DFT results

Compound; Functional; Remark; Result; experiment
BN (0001) [P63/mmc]/CdZnTe2 (100) [P-4m2] [zincblende (110)] heterointerface; r²SCAN+rVV10 with HSE06 band edges; -; "valence band lineup (film measured from the substrate) -1.79 eV; conduction band lineup (film measured from the substrate) 2.20 eV"; -
SrS (100) [Fm-3m]/NbRuSb (110) [F-43m] heterointerface, coincidence cell 2; r²SCAN+rVV10 with HSE06 band edges; -; "valence band lineup (film measured from the substrate) -1.94 eV; conduction band lineup (film measured from the substrate) 0.481 eV"; -
CaAgAs (10-10) [P-62m]/Li3P (0001) [P63/mmc] heterointerface; r²SCAN+rVV10 with HSE06 band edges; -; valence band lineup (film measured from the substrate) 0.937 eV; -
Pnma GeS(001) on Cm ScAl3N4(010) [wurtzite (11-20)]; r²SCAN+rVV10 with HSE06 band edges; -; "valence band lineup (film measured from the substrate) 1.75 eV; conduction band lineup (film measured from the substrate) -1.60 eV"; -
InAs (111)A [F-43m]/MoSe2 (0001) [P63/mmc] heterointerface; r²SCAN+rVV10 with HSE06 band edges; -; "valence band lineup (film measured from the substrate) 0.770 eV; conduction band lineup (film measured from the substrate) -0.341 eV"; -
Cs2TeBr6 (111) [Fm-3m]/MgPSe3 (0001) [R-3] heterointerface; r²SCAN+rVV10 with HSE06 band edges; -; "valence band lineup (film measured from the substrate) 0.362 eV; conduction band lineup (film measured from the substrate) -0.203 eV"; -
C2/m HgCdO2(100) on P42/mnm SnO2(110); r²SCAN+rVV10 with HSE06 band edges; -; "valence band lineup (film measured from the substrate) 1.92 eV; conduction band lineup (film measured from the substrate) 0.914 eV"; -
P4/nmm BaZrN2(001) on Im-3 IrP3(100); r²SCAN+rVV10 with HSE06 band edges; -; "valence band lineup (film measured from the substrate) -0.813 eV; conduction band lineup (film measured from the substrate) 0.475 eV"; -
Sr3P2O8 (0001) [R-3m]/GaP (110) [F-43m] heterointerface; r²SCAN+rVV10 with HSE06 band edges; -; "valence band lineup (film measured from the substrate) -0.260 eV; conduction band lineup (film measured from the substrate) 5.06 eV"; -
Ba3Nb2O8 (01-12) [R-3m]/Cs2O (10-14) [R-3m] heterointerface, coincidence cell 2; r²SCAN+rVV10 with HSE06 band edges; -; "valence band lineup (film measured from the substrate) -3.42 eV; conduction band lineup (film measured from the substrate) 0.504 eV"; -
InN (11-20) [P63mc]/GaAs (110) [F-43m] heterointerface; r²SCAN+rVV10 with HSE06 band edges; -; "valence band lineup (film measured from the substrate) -0.898 eV; conduction band lineup (film measured from the substrate) -1.52 eV"; the interface of InN with GaAs: valence band offset 0.94 eV (in size, (111) face, InN on GaAs(111), type II, photoemission), conduction band offset 1.66 eV (in size, (111) face, InN on GaAs(111), type II, photoemission)
Sc2S3 (111) [Fddd]/LiH (100) [Fm-3m] heterointerface; r²SCAN+rVV10 with HSE06 band edges; -; "valence band lineup (film measured from the substrate) -0.877 eV; conduction band lineup (film measured from the substrate) -2.91 eV"; -
ZrSe3 (101) [P21/m]/Si3N4 (10-10) [P63/m] heterointerface; r²SCAN+rVV10 with HSE06 band edges; -; "valence band lineup (film measured from the substrate) 1.15 eV; conduction band lineup (film measured from the substrate) -3.69 eV"; -
YCuS2 (100) [Pnma]/BiVO4 (11-1) [C2/c] heterointerface; r²SCAN+rVV10 with HSE06 band edges; -; "valence band lineup (film measured from the substrate) 2.45 eV; conduction band lineup (film measured from the substrate) 1.97 eV"; -
GdTaO4 (001) [P2/c]/BaTiO3 (010) [Amm2] heterointerface; r²SCAN+rVV10 with HSE06 band edges; 4f levels left out; "valence band lineup (film measured from the substrate) -0.717 eV; conduction band lineup (film measured from the substrate) 1.37 eV"; -
CdF2 (110) [Fm-3m]/Si (110) [Fd-3m] heterointerface, coincidence cell 2; r²SCAN+rVV10 with HSE06 band edges; -; "valence band lineup (film measured from the substrate) -4.52 eV; conduction band lineup (film measured from the substrate) -0.408 eV"; the interface of Si with CdF2: conduction band offset 0.6 eV (Si's edge is the higher, film, across a thin CaF2 layer on Si(111), XPS)